Computed values

formula; space group; system; functional; remark; calculated band gap E_g [eV]; experiment
Zr6Nb; R-3; -; DFT-HSE06; -; 0.00; -
monoclinic PtMnTe4 (platinum manganese telluride); P2/m, monoclinic; -; PBEsol+DMFT; not the ground state; 0.00; -
Heusler TaCo2Ga; -; -1.2% equibiaxial strain in (001); DFT-HSE06; -; 0.00; -
Cd3HgZn2Se6; P3m1; -; LC-ωPBE; -; 5.75; -
orthorhombic MgS2 (magnesium sulfide); Pnnm, orthorhombic; -; DFT-r2SCAN; -; 2.36; -
Hf3ZrO8; P2/m; -; DFT-HSE06; -; 5.42; -
monoclinic Ca2SiSe5; Cm, monoclinic; -; HISS; -; 1.85; -
orthorhombic CaSc2O4 (calcium scandium oxide); Cmcm, orthorhombic; -; DFT-HSE06; -; 4.49; -
foordite tin niobate; -; uniaxially strained by -3.6% along [100]; DD-RSH-CAM; -; 2.78; unstrained SnNb2O6 (C2/c): optical gap = 2.3 eV (powder, diffuse reflectance)
chalcopyrite zinc tin nitride; -; -; DFT-HSE06; -; 1.25; -
tetragonal MgAs2 (magnesium arsenide); I4122, tetragonal; -; DFT-HSE06; -; 1.52; -
rhombohedral CsIF6 (cesium hexafluoroiodate(V)); R-3, rhombohedral; -; GW (G0W0@HSE06); -; 7.41; -
orthorhombic Ba2CuIrGe6 (barium copper iridium germanide); Amm2, orthorhombic; -; DFT-PBEsol; -; 0.00; -
cubic intermetallic Ti2Rh; Fd-3m, cubic; -; DFT-HSE06; -; 0.00; Ti2Rh (phase not stated): band gap = 0 eV (a metal, no gap)
tetragonal intermetallic TiAuZn; P4mm, tetragonal; -; SOGGA; -; 0.00; -
rhombohedral CdTl4Sb4Se; R3m, rhombohedral; -; HSE12s; -; 0.00; -
CaCu2Al3; P6/mmm; -; DFT-HSE06; -; 0.00; -
tetragonal intermetallic CuAg2In; I4/mmm, tetragonal; -; HISS; -; 0.00; -
orthorhombic Sr2AuSi (strontium gold silicide); Amm2, orthorhombic; -; DFT-HSE06; -; 0.00; -
Cd3PbTe4; Pmm2; on the lattice of Cd3HgTe4; DD-RSH-CAM; -; 1.81; -
rhombohedral CdZn4S3Te2; R3m, rhombohedral; -; HISS; -; 1.68; -
tetragonal intermetallic Ca10CuAg; I4/mmm, tetragonal; under biaxial strain of +2.4% in the (110) plane, other dimensions fixed; DFT (LDA); -; 0.00; -
RhCu2; P-3m1; -; HISS; -; 0.00; -
PbCd3S4; I-42m; -; DFT-PBEsol; -; 1.49; -